Compound & Case & Functional & Remark & Result \\
\hline
α-cristobalite SiO2(101) with 4.9 Q3 silanols (single Si-OH) per nm² & reaction Hf-O-H* + InMe3 → Hf-O-InMe2* + CH4 (next cycle's ligand exchange; following O-H* + HfCl4 → O-HfCl3* + HCl and then O-HfCl3* + H2O → O-HfCl2(OH)* + HCl and then O-HfCl2(OH)* + H2O → O-HfCl(OH)2* + HCl and then O-HfCl(OH)2* + H2O → O-Hf(OH)3* + HCl; the grafted Hf is bonded to one O and one OH of the surface), 1.63 nm² cell & rev-vdW-DF2//r2SCAN+rVV10 & r2SCAN+rVV10 missed its lab check on barriers & Ea from the adsorbed state 0.58 eV; saddle-point energy relative to the separated reactants -0.15 eV; reverse activation energy from the adsorbed products 1.37 eV; overall kinetic barrier for reaction and desorption (largest cumulative climb between any state and a later one) 0.58 eV \\
otherwise clean Si(001)-2×1 & reaction Ge2H5* → GeH2* + GeH3* (decomposition of an adsorbed fragment; the group's GeH3 moves to a surface Si atom that is two bonds from its site, and its Ge atom bonds to a surface Si atom that is three or more bonds from its site) at the two atoms of one dimer (Si-Ge2H5 and Si-H), 2.36 nm² cell & rev-vdW-DF2//r2SCAN+rVV10 & r2SCAN+rVV10 missed its lab check on barriers; other bonds change too; the path was followed in a higher electronic state; the surface rearranged as it relaxed & Ea (relative to the path's starting point) 1.17 eV; reverse reaction barrier measured from an intermediate 0.43 eV \\